Q: What does r²SCAN give for Ag3PuI2F6 (space group C2/m)?
A: The volume per atom is 22 Å³ per atom.

Task: estimate the r²SCAN result for K2PdF5 (space group P4/mmm, no. 123).
Answer: avg. Bader charge (K) 0.92 e, avg. Bader charge (Pd) 1.55 e and avg. Bader charge (F) -0.68 e

Q: What does r²SCAN give for Sc2FeCu (space group P4/mmm)?
A: The interband contribution to ε2 at 0.5 eV is 24, the interband contribution to ε2 at 0.75 eV is 19, the interband contribution to ε2 at 1 eV is 20, the interband contribution to ε2 at 1.25 eV is 17, the interband contribution to ε2 at 1.5 eV is 18 and the interband contribution to ε2 at 2 eV is 11.

Q: What does r²SCAN give for CuAg12In3 (space group P4/mmm, no. 123)?
A: The avg. Bader charge (Cu) is 0.11 e, the avg. Bader charge (Ag) is -0.12 e and the avg. Bader charge (In) is 0.44 e.

Q: What does r2SCAN+rVV10 give for CsPmSnS3 (space group P2_1/m, no. 11)?
A: The closest Sn–S contact distance is 2.51 Å, the closest Pm–S contact distance is 2.76 Å and the closest Cs–S contact distance is 3.49 Å.

Q: What does r²SCAN give for Mg2Pt5Ge (space group Pbam, no. 55)?
A: The ρλ along the worst axis is 48.0 ×10⁻¹⁶ Ω m².

Q: What does r2SCAN+rVV10 give for La4AgTe2Se (space group P2/m, no. 10)?
A: The closest La–Se contact distance is 3.07 Å, the closest Ag–La contact distance is 3.10 Å and the closest La–Te contact distance is 3.21 Å.

Task: estimate the r²SCAN result for LaCo2Ga3 (space group Cmcm, no. 63).
Answer: plasma frequency ωp 1.63 eV, RMS Fermi velocity 2.38 ×10⁵ m/s, bulk resistivity × electron mean free path 47.9 ×10⁻¹⁶ Ω m², lowest Drude plasma frequency 1.55 eV, plasma frequency along the direction where it is highest 1.73 eV and best-axis ρλ 42.8 ×10⁻¹⁶ Ω m²

Task: estimate the r²SCAN result for La3YAl8 (space group R3m, no. 160).
Answer: interband contribution to ε2 at 3 eV 16 and interband contribution to ε2 at 5 eV 7.2

Task: estimate the r2SCAN+rVV10 shifted to the HSE06 gap result for BaSb2Se4 (space group P2_1/c, no. 14).
Answer: calculated optical absorption onset relative to Eg 0.26 eV, direct optical absorption onset E_onset at 10 μm⁻¹ 2.19 eV, optical absorption coefficient for vertical transitions at a wavelength of 589 nm 5.0 per μm and theoretical maximum power conversion efficiency of a 0.5 μm thick solar cell from direct absorption 20.9 %

Task: estimate the r²SCAN result for TiPd5Cu4 (space group P4/mmm, no. 123).
Answer: ρλ along the worst axis 20.7 ×10⁻¹⁶ Ω m²

Q: What does r²SCAN give for Sr13Si14O (space group C2/m, no. 12)?
A: The avg. Bader charge (Sr) is 1.33 e, the avg. Bader charge (Si) is -1.12 e and the avg. Bader charge (O) is -1.54 e.

Task: estimate the r²SCAN result for LiTbP4O12 (space group C2/c).
Answer: me* (13° from a*) 0.52 m0, electron mass parallel to the b-axis 0.53 m0 and electron effective mass at 13° from the c axis 0.57 m0

Q: What does r2SCAN with spin–orbit coupling give for FrMgAuS2 (space group Cmme, no. 67)?
A: The spin splitting ΔEVB is 0.00 meV, the valence-band spin-splitting coefficient α is 0.00 eV Å, the conduction-band spin splitting is 0.00 meV and the conduction band spin splitting parameter αc is 0.00 eV Å.

Task: estimate the r2SCAN+U result for RbUO3 (space group Pm-3m).
Answer: modulus of elasticity in shear 75.5 GPa, ν 0.28, crystal density 7.57 g/cm³, K 145 GPa, universal elastic anisotropy index 0.57 and Pugh's ductility index (B/G) 1.93

Task: estimate the r²SCAN result for Pb2HgNpO8 (space group Cmmm).
Answer: zz component of the Pb electric-field-gradient tensor in its principal axis system -22.1 ×10²¹ V/m² and Pb-site field-gradient asymmetry parameter 0.33